Computed values

Crystal	Case	Method	Remark	Result
the aqueous cleavage of the Zr-N bond of ZrF3-NHZr(OH)3 (a cluster model of the oxidised surface of a nitride of Zr) by acid hydrolysis with H3O⁺	3 further explicit waters, etchant at 1 mol/L, hydrolysis	LC-ωPBE-D3(BJ)/SMD//B3LYP-D4	this method missed its lab check; the metal has fewer neighbors than in many solids, so may react far more easily than its film; the metal may hold too few waters; ωB97M-V's barriers on metals are below measured ones; forms with a further bridge, which can be much lower, were left out	activation free energy at 25 °C (largest rise from the reactants or any earlier minimum) 60.7 kJ/mol; per-bond log10 TST rate (rate in s⁻¹) for 1 M etchant at T = 25 °C 2.2
the aqueous cleavage of the Si-Si bond of Si(SiH3)(CH3)(OH)-SiH3 (a cluster model of silicon with carbon) by HF	3 further explicit waters, etchant at 1 mol/L, associative path	ωB97M-V/C-PCM//B3LYP-D4	this method missed its lab check	activation free energy at 25 °C (largest rise from the reactants or any earlier minimum) 95.6 kJ/mol; per-bond log10 TST rate (rate in s⁻¹) for 1 M etchant at T = 25 °C -4.0
aqueous cleavage of the Si-Cl bond of Si(OSiH3)(OH)2-Cl (a cluster model of SiO2 with leftover Cl) by water	3 additional explicit water molecules, pure water, associative pathway, not the lowest one found	r²SCAN-D4/SMD//B3LYP-D4	this method missed its lab check	activation free energy at 25 °C (largest rise from the reactants or any earlier minimum) 39.3 kJ/mol
the aqueous cleavage of the Si-C bond of Si(OH)2F-CH2SiH3 (a cluster model of SiC or SiCO) by HF2⁻	3 further explicit waters, etchant at 1 mol/L, associative path	ωB97M-V/C-PCM//B3LYP-D4	this method missed its lab check	activation free energy at 25 °C (largest rise from the reactants or any earlier minimum) 144.7 kJ/mol; per-bond log10 TST rate (rate in s⁻¹) for 1 M etchant at T = 25 °C -12.6
Ga–As bond oxidation in GaCl2(H2O)-AsH2 (GaAs cluster model) by aqueous H2O2	3 addl. explicit H2O, 1 M etchant, alt. path (not lowest found), stepwise oxidation	ωB97M-V/C-PCM//B3LYP-D4	this method missed its lab check; probably too high, as this functional overestimates saddles with a long O-O bond; the metal has fewer neighbors than in many solids, so may react far more easily than its film; the metal may hold too few waters; ωB97M-V's barriers on metals are below measured ones	activation free energy at 25 °C (largest rise from the reactants or any earlier minimum) 108.8 kJ/mol
Si–H bond cleavage in the silicon cluster model Si(SiH3)3-H by HF2⁻ in aqueous solution	associative pathway, 3 additional explicit waters, etchant concentration 1 mol/L	DLPNO-CCSD(T)/CBS//B3LYP-D4 plus ωB97M-V/SMD solvation	this method missed its lab check	activation free energy at 25 °C (largest rise from the reactants or any earlier minimum) 95.5 kJ/mol; per-bond log10 TST rate (rate in s⁻¹) for 1 M etchant at T = 25 °C -3.9
wet-etch step in which aqueous OH⁻ cleaves the Ge-H bond of the Ge cluster model Ge(GeH3)2(OH)-H	associative pathway, 3 additional explicit waters, etchant concentration 1 mol/L	ωB97M-V/C-PCM//B3LYP-D4	this method missed its lab check; rough, as its top isn't a saddle; ωB97M-V's barriers for Ge and SiGe are far above those from measured etch rates	activation free energy at 25 °C (largest rise from the reactants or any earlier minimum) 93.9 kJ/mol; per-bond log10 TST rate (rate in s⁻¹) for 1 M etchant at T = 25 °C -3.7
aqueous Si(OH)3-OSi(OH)3 + HF2⁻ reaction (Si–O cleavage, SiO2 cluster model)	no further explicit waters, etchant at 1 mol/L, associative path	ωB97M-V/SMD//B3LYP-D4	this method missed its lab check; with so few waters the separated reactants lie too high, so the etchant seems too reactive	activation free energy at 25 °C (largest rise from the reactants or any earlier minimum) 43.9 kJ/mol; per-bond log10 TST rate (rate in s⁻¹) for 1 M etchant at T = 25 °C 5.1; decimal logarithm of the second-order Eyring rate coefficient per bond in dm³ mol⁻¹ s⁻¹ at 25 °C and infinite dilution 8.7
the aqueous oxidation of the Ge-H bond of Ge(SiH3)2(OH)-H (a cluster model of SiGe) by HO2⁻	3 further explicit waters, etchant at 1 mol/L, multistep oxidation	PBE0-D3(BJ)/SMD//B3LYP-D4	this method missed its lab check; ωB97M-V's barriers for Ge and SiGe are far above those from measured etch rates	activation free energy at 25 °C (largest rise from the reactants or any earlier minimum) 106.7 kJ/mol; per-bond log10 TST rate (rate in s⁻¹) for 1 M etchant at T = 25 °C -5.9
the aqueous cleavage of the Si-Ge bond of SiH(SiH3)2-GeH3 (a cluster model of SiGe) by OH⁻	3 further explicit waters, etchant at 1 mol/L, an alternative to the lowest path found, direct path with no adduct	LC-ωPBE-D3(BJ)/SMD//B3LYP-D4	this method missed its lab check; ωB97M-V's barriers for Ge and SiGe are far above those from measured etch rates	activation free energy at 25 °C (largest rise from the reactants or any earlier minimum) 70.5 kJ/mol
aqueous Si-C bond breaking with water as the reactant (Si(OH)3-CH2CH2SiH3 cluster for SiC or SiCO)	3 further explicit waters, in pure water, an alternative to the lowest path found, dissociative path	PBE0-D3(BJ)/SMD//B3LYP-D4	this method missed its lab check	activation free energy at 25 °C (largest rise from the reactants or any earlier minimum) 196.3 kJ/mol
the aqueous cleavage of the Si-O bond of SiF3-OH by water	3 further explicit waters, in pure water, associative path	LC-ωPBE-D3(BJ)/SMD//B3LYP-D4	this method missed its lab check	activation free energy at 25 °C (largest rise from the reactants or any earlier minimum) 25.3 kJ/mol; log₁₀(k_TST/s⁻¹) per bond (pure H₂O, 25 °C) 8.4
Ge–Ge bond rupture on OH⁻ attack in aqueous medium (germanium represented by the cluster GeF3–GeH3)	associative pathway, 3 additional explicit waters, etchant concentration 1 mol/L	PBE0-D3(BJ)/SMD//B3LYP-D4	this method missed its lab check; ωB97M-V's barriers for Ge and SiGe are far above those from measured etch rates	activation free energy at 25 °C (largest rise from the reactants or any earlier minimum) 134.0 kJ/mol; per-bond log10 TST rate (rate in s⁻¹) for 1 M etchant at T = 25 °C -10.7
NH3-mediated In–O bond hydrolysis in In(OH)2(H2O)–OIn(OH)2(H2O) (In2O3 cluster model) in water	with 3 extra water molecules treated explicitly, 1 mol L⁻¹ etchant, via hydrolysis	r²SCAN-D4/SMD//B3LYP-D4	this method missed its lab check; the metal has fewer neighbors than in many solids, so may react far more easily than its film; the metal may hold too few waters; ωB97M-V's barriers on metals are below measured ones; forms with a further bridge, which can be much lower, were left out	activation free energy at 25 °C (largest rise from the reactants or any earlier minimum) 38.8 kJ/mol; per-bond log10 TST rate (rate in s⁻¹) for 1 M etchant at T = 25 °C 6.0
cleavage of the Ge–H bond in the SiGe cluster model Ge(SiH3)2F-H by aqueous F⁻	3 added explicit waters, c(etchant) = 1 mol/L, associative path instead of the lowest path located	PBE0-D3(BJ)/SMD//B3LYP-D4	this method missed its lab check; rough, as a constrained structure stands in for a saddle; ωB97M-V's barriers for Ge and SiGe are far above those from measured etch rates	activation free energy at 25 °C (largest rise from the reactants or any earlier minimum) 146.5 kJ/mol
Ge(GeH3)2(SiH3)-H + HF (Ge-H cleavage in water, SiGe cluster model)	3 additional explicit water molecules, 1 M etchant, direct pathway without adduct formation	LC-ωPBE-D3(BJ)/SMD//B3LYP-D4	this method missed its lab check; ωB97M-V's barriers for Ge and SiGe are far above those from measured etch rates	activation free energy at 25 °C (largest rise from the reactants or any earlier minimum) 149.3 kJ/mol; per-bond log10 TST rate (rate in s⁻¹) for 1 M etchant at T = 25 °C -13.4
aqueous cleavage of the Si-H bond of Si(SiH3)(NH2)(OH)-H (a cluster model of silicon with nitrogen) by water	microsolvated by 3 additional waters, in pure water, associative channel	DLPNO-CCSD(T)/CBS//B3LYP-D4 plus ωB97M-V/SMD solvation	this method missed its lab check; probably overstates the barrier, as another protonated group would leave first	activation free energy at 25 °C (largest rise from the reactants or any earlier minimum) 93.8 kJ/mol; log₁₀(k_TST/s⁻¹) per bond (pure H₂O, 25 °C) -3.6
Si–N bond rupture upon NH3 attack on the silicon nitride model compound Si(NHSiH3)2F-NHSiH3 in aqueous media	3 added explicit waters, c(etchant) = 1 mol/L, associative path instead of the lowest path located	LC-ωPBE-D3(BJ)/SMD//B3LYP-D4	this method missed its lab check; ωB97M-V's Si-N barriers are far below those from measured etch rates	activation free energy at 25 °C (largest rise from the reactants or any earlier minimum) 81.5 kJ/mol
Si–N bond rupture upon HCl attack on the silicon nitride model compound Si(NH2)2F-NHSiH3 in aqueous media	extra explicit H2O: 3, etchant: 1 mol/L, preassociated, mechanism: associative, path: alternative to lowest found	DLPNO-CCSD(T)/CBS//B3LYP-D4 plus ωB97M-V/SMD solvation	this method missed its lab check; ωB97M-V's Si-N barriers are far below those from measured etch rates	activation free energy at 25 °C (largest rise from the reactants or any earlier minimum) 117.9 kJ/mol
the aqueous cleavage of the Al-N bond of [Al(OH)3-NH2]⁻ (a cluster model of AlN in an alkali) by acid hydrolysis with H3O⁺	3 further explicit waters, etchant at 1 mol/L, hydrolysis	DLPNO-CCSD(T)/CBS//B3LYP-D4 plus ωB97M-V/SMD solvation	this method missed its lab check; the metal has fewer neighbors than in many solids, so may react far more easily than its film; the metal may hold too few waters; ωB97M-V's barriers on metals are below measured ones	activation free energy at 25 °C (largest rise from the reactants or any earlier minimum) 30.5 kJ/mol; per-bond log10 TST rate (rate in s⁻¹) for 1 M etchant at T = 25 °C 7.5
aqueous Si–O scission in a Si(OSiH3)2F-OSiH3 cluster used to model SiO2 (H2O as the attacking species, F⁻ as the assisting anion)	associative pathway, 3 additional explicit waters, etchant concentration 1 mol/L	PBE0-D3(BJ)/SMD//B3LYP-D4	this method missed its lab check	activation free energy at 25 °C (largest rise from the reactants or any earlier minimum) 53.2 kJ/mol; per-bond log10 TST rate (rate in s⁻¹) for 1 M etchant at T = 25 °C 3.5
Ti–O bond cleavage in Ti(OH)3-OTi(OH)3 (a cluster model of TiO2) by aqueous NH2OH attacking through its O atom	extra explicit H2O: 3, etchant: 1 mol/L, path: alternative to lowest found, mechanism: metal binds incoming group first	PBE0-D3(BJ)/SMD//B3LYP-D4	this method missed its lab check; the metal has fewer neighbors than in many solids, so may react far more easily than its film; the metal may hold too few waters; ωB97M-V's barriers on metals are below measured ones; forms with a further bridge, which can be much lower, were left out	activation free energy at 25 °C (largest rise from the reactants or any earlier minimum) 44.0 kJ/mol
rupture of the Si–N linkage of the Si(NH2)2-NH moiety in a ring-shaped silicon nitride model cluster, Si(NH2)2NH(SiH2NH), by H3PO4 in water	extra explicit waters: 3, etchant: 1 M, mechanism: direct (no adduct), path: alternative to the lowest found	ωB97M-V/SMD//B3LYP-D4	this method missed its lab check; rough, as a constrained structure stands in for a saddle; ωB97M-V's Si-N barriers are far below those from measured etch rates	activation free energy at 25 °C (largest rise from the reactants or any earlier minimum) 14.0 kJ/mol
the aqueous cleavage of the Si-C bond of SiF3-CH(SiH3)2 (a cluster model of SiC or SiCO) by water	3 further explicit waters, in pure water, an alternative to the lowest path found, associative path	ωB97M-V/C-PCM//B3LYP-D4	this method missed its lab check	activation free energy at 25 °C (largest rise from the reactants or any earlier minimum) 163.7 kJ/mol